Computed values

crystal  symmetry  case  theory  remark  result
La<sub>2</sub>ZnO<sub>2</sub>  I4/mmm  neutral O vacancy, 25-atom cell  DFT-PBEsol  -  density of states within about 0.4 eV of the Fermi energy 0.619 states/eV per atom
Ca<sub>2</sub>IrPt<sub>3</sub>Al<sub>4</sub>  C222  Si at the Al position (site 1 of 3), 1 in 12  MACE-MPA-0 (machine-learned potential)  -  substitution energy E<sub>sub</sub> 0.33 eV
CaZnIn4  Cmcm  (110) surface, 8.6 Å film  DFT-r2SCAN  doubtful  density of states within about 0.2 eV of the Fermi energy 0.365 states/eV per atom
Ag<sub>4</sub>Cu  Cmcm  (100) slab, 4.0 Å film  DFT-HSE06  -  theoretical electronic band gap 0.00 eV
Sn<sub>5</sub>Te<sub>6</sub>  C2/m  (110) slab, 12.4 Å film  HSEsol  -  theoretical electronic band gap 0.00 eV
TiNbAlC  P-3m1  W at the Ti position, 1 in 8  DFT-r2SCAN  -  density of states within about 0.4 eV of the Fermi energy 0.343 states/eV per atom
CoAg<sub>4</sub>Al<sub>3</sub>  R3m  neutral Al antisite on the Ag site (site 1 of 4), 32-atom cell  DFT-PBEsol  -  density of states within about 0.4 eV of the Fermi energy 0.435 states/eV per atom; spin polarization around the Fermi energy -13.47 %; maximum atom-resolved spin moment 0.546 μB
Zr<sub>8</sub>Ga<sub>4</sub>BC<sub>3</sub>  R-3m  -  DFT-PBEsol  -  bulk elastic modulus 126 GPa
Ni<sub>3</sub>PtTiSi<sub>3</sub>  Cmm2  -  DFT-r2SCAN  doubtful: the cell and its end members may not have kept one structure  alloy formation enthalpy from the Cmm2 parent compounds Ni<sub>4</sub>TiSi<sub>3</sub> and Pt<sub>4</sub>TiSi<sub>3</sub> 53.86 meV atom⁻¹
Rh<sub>4</sub>Ni  R-3m  (0001) slab, 10.7 Å film  PBEsol+DMFT  -  largest persistent d-electron local moment in the paramagnet 0.282 μB; maximum instantaneous local moment of a d shell 1.348 μB; mass enhancement m*/m 1.450
Zn3Cd5S8  Pm  -  DFT-r2SCAN  -  effective mass of electrons 0.17 m0
Cu<sub>2</sub>InAlTe<sub>4</sub>  I-4  (100) slab, 9.1 Å film  HISS+SOC  -  VBM depth below vacuum 5.38 eV
La2Pd6Al  R-3m  (0001) surface, 11.6 Å film  DFT-PBEsol  -  density of states within about 0.2 eV of the Fermi energy 0.341 states/eV per atom
AlTe  C2/m  -  GLLB-SC  -  theoretical electronic band gap 2.56 eV
Rb<sub>2</sub>AcLaSe<sub>4</sub>  P2/m  Ba at the La position, 1 in 4  DFT-r2SCAN  -  theoretical widest band gap in the vicinity of the Fermi level 2.861 eV; theoretical E<sub>gap</sub> (HOMO-LUMO) 0.000 eV
Mg<sub>5</sub>In  Amm2  (100) slab, 9.7 Å film  TM  doubtful  density of states within about 0.2 eV of the Fermi energy 0.442 states/eV per atom